DFT results

the aqueous oxidation of the Ge-Ge bond of Ge(GeH3)2(OH)-GeH3 (a cluster model of germanium) by H2O2, 3 further explicit waters, etchant at 1 mol/L, one-step oxidation by ωB97M-V/C-PCM//B3LYP-D4 (remark: this method missed its lab check; B3LYP-D4 and ωB97M-V disagree, so the saddle may be misplaced; probably too high, as this functional overestimates saddles with a long O-O bond; ωB97M-V's barriers for Ge and SiGe are far above those from measured etch rates) => ΔG‡(25 °C, largest rise from reactants or any earlier minimum) 157.2 kJ/mol, lg(k/s⁻¹) per bond from Eyring theory at 25 °C and c(etchant) = 1 mol/L -14.7
aqueous-phase Si–Br bond breaking by F⁻ attack on a SiH(SiH3)2–Br cluster representing silicon after halogen etching, 3 further explicit waters, etchant at 1 mol/L, associative path by ωB97M-V/C-PCM//B3LYP-D4 (remark: this method missed its lab check; rough, as its top isn't a saddle) => ΔG‡(25 °C, largest rise from reactants or any earlier minimum) 38.5 kJ/mol, lg(k/s⁻¹) per bond from Eyring theory at 25 °C and c(etchant) = 1 mol/L 6.0
Ti-O bond breaking by OH⁻(aq) in TiO2 modeled as a Ti(OH)3-OTi(OH)3 cluster, 3 further explicit waters, etchant at 1 mol/L, hydrolysis by PBE0-D3(BJ)/SMD//B3LYP-D4 (remark: this method missed its lab check; the metal has fewer neighbors than in many solids, so may react far more easily than its film; the metal may hold too few waters; ωB97M-V's barriers on metals are below measured ones; forms with a further bridge, which can be much lower, were left out) => ΔG‡(25 °C, largest rise from reactants or any earlier minimum) 41.7 kJ/mol, lg(k/s⁻¹) per bond from Eyring theory at 25 °C and c(etchant) = 1 mol/L 5.5
aqueous-phase rupture of the Si–O linkage in Si(OH)3-OSi(OH)3, a cluster mimicking SiO2, by a pair of HF molecules, 3 further explicit waters, etchant at 1 mol/L, its parts already together, associative path by ωB97M-V/C-PCM//B3LYP-D4 (remark: this method missed its lab check) => ΔG‡(25 °C, largest rise from reactants or any earlier minimum) 57.0 kJ/mol, common logarithm of the transition-state theory (TST) rate per bond per second with 1 molar pre-associated etchant at 25 °C 2.8
OH⁻-mediated Si–N bond breaking in the Si(NH2)F2-NHSiH3 cluster model of silicon nitride in water, 3 further explicit waters, etchant at 1 mol/L, associative path by DLPNO-CCSD(T)/CBS//B3LYP-D4 plus ωB97M-V/SMD solvation (remark: this method missed its lab check; ωB97M-V's Si-N barriers are far below those from measured etch rates) => ΔG‡(25 °C, largest rise from reactants or any earlier minimum) 55.6 kJ/mol, lg(k/s⁻¹) per bond from Eyring theory at 25 °C and c(etchant) = 1 mol/L 3.1
cleavage of the Si–N bond of the silicon nitride cluster model Si(NH2)3-NHSiF3 by HF in aqueous solution, 3 further explicit waters, etchant at 1 mol/L, associative path by LC-ωPBE-D3(BJ)/SMD//B3LYP-D4 (remark: this method missed its lab check; probably overstates the barrier, as another protonated group would leave first; ωB97M-V's Si-N barriers are far below those from measured etch rates) => ΔG‡(25 °C, largest rise from reactants or any earlier minimum) 88.2 kJ/mol, lg(k/s⁻¹) per bond from Eyring theory at 25 °C and c(etchant) = 1 mol/L -2.7
acid hydrolysis of the In–P bond in the InP cluster model InCl2(H2O)-PH2 by aqueous H3O⁺, 3 further explicit waters, etchant at 1 mol/L, hydrolysis by ωB97M-V/C-PCM//B3LYP-D4 (remark: this method missed its lab check; the metal has fewer neighbors than in many solids, so may react far more easily than its film; the metal may hold too few waters; ωB97M-V's barriers on metals are below measured ones) => ΔG‡(25 °C, largest rise from reactants or any earlier minimum) 77.9 kJ/mol, lg(k/s⁻¹) per bond from Eyring theory at 25 °C and c(etchant) = 1 mol/L -0.9
aqueous hydrolysis of the silicon model compound Si(SiH3)2(OH)-SiH3 at the Si-Si bond, 1 further explicit water, in pure water, direct path with no adduct by ωB97M-V/SMD//B3LYP-D4 (remark: this method missed its lab check) => ΔG‡(25 °C, largest rise from reactants or any earlier minimum) 130.4 kJ/mol, base-10 logarithm of the per-bond Eyring rate (s⁻¹) in neat water at 25 °C -10.1